Calculated properties

[r2SCAN meta-GGA] hexagonal PrCd₃P₃ [P6₃/mmc]: formation energy = -0.6 eV/atom
[r2SCAN meta-GGA] rhombohedral Lu₂W₃O₁₂ [R-3c]: formation energy = -2.8 eV/atom
[r2SCAN meta-GGA] rhombohedral GaAl₄As₅ [R3m]: Young's modulus = 112 GPa
[Boltzmann equation in r2SCAN+rVV10] tetragonal MgGa₂SiP₄ [I-42m], temperature: 300: mean lattice thermal conductivity in r2SCAN with dispersion forces at 300 K = 30.0 W/(m K), lattice thermal conductivity in its worst direction at 300 K by the Boltzmann equation in r2SCAN = 27.20 W/(m K), ratio of the best direction's lattice thermal conductivity to the worst's at 300 K by the Boltzmann equation in r2SCAN = 1.15, mean width of the phonons, as a share of their frequency, at 300 K by the Boltzmann equation in r2SCAN = 0.67 %, share of the lattice thermal conductivity that is tunnelling between modes at 300 K by the Boltzmann equation in r2SCAN = 0.46 %
[r2SCAN meta-GGA] cubic Cd₈Te₇Se [F-43m]: electronic permittivity by r2SCAN = 7.43
[r2SCAN meta-GGA] TlInF6 [P1]: density = 7.16 g/cm³, energy above competing phases = 28 meV/atom, cohesive energy = 3.60 eV/atom
[HSEsol] BaHfP2 [I-42d]: net magnetic moment = 0.0 μB/atom
[r2SCAN, for the best-conducting or the mean polarisation] tetragonal Li₂MgGa [P4/nmm]: energy of the lowest plasmon for the best-conducting or the mean polarisation = 1.77 eV